| compound | symmetry | case | theory | remark | E_vac − E_VBM [eV] |
|---|---|---|---|---|---|
| monoclinic NbOBr₂ | No. 5 | nanosheet, 2 ML | rVV10 | - | 5.8 |
| beta-ZnMoO₄ | - | (110) face, 10.8 Å thick layer | HSE | - | 9.2 |
| orthorhombic CaBi₂O₄ | No. 43 | (010) face, 6.0 Å thick layer | SOGGA | - | 5.3 |
| inverse perovskite Sr₃GeO | No. 62 | (100) face, 14.2 Å thick layer | HISS+SOC | - | 1.9 |
| MgZn2P2 | P-3m1 | (11-20) surface, 7.8 Å film | TASK | - | 4.7 |
| trigonal Cs₂PbF₆ | No. 164 | (10-10) face, 11.1 Å thick layer | r²SCAN | - | 7.8 |
| TlCdSb | Pnma | (010) surface, 9.9 Å film | r2SCAN+SOC | - | 4.3 |
| tetragonal YInV₂O₈ | No. 119 | (100) face, 7.0 Å thick layer | r2SCAN+D3(BJ)-ATM | - | 7.7 |
| tetragonal Cs₂TeI₄ | No. 139 | (101) face, 19.3 Å thick layer | TASK | - | 5.1 |
| tetragonal FeWO₄Cl | No. 129 | nanosheet, 1L | HSE | not the ground state | 9.2 |
| PtSnTe | Pca21 | (100) surface, 6.5 Å film | HSEsol | - | 4.6 |
| LiYbO₂ | - | (001) slab, ca. 7 Å thick, outermost ytterbium exchanged for iron | r²SCAN | 4f levels left out | 4.8 |
| Y2OS2 | P21/c | (001) surface, 10.1 Å film | r2SCAN+rVV10 | - | 6.3 |
| monoclinic AlB₂P₂As | No. 5 | (100) face, 5.1 Å thick layer | HSE | - | 5.4 |
| tetragonal K₂CdSnS₄ | No. 121 | (100) face, 15.4 Å thick layer | MVS | - | 6.6 |
| monoclinic HfSeTe | No. 11 | nanosheet, 2 ML | r2SCAN+D3(BJ) | - | 5.0 |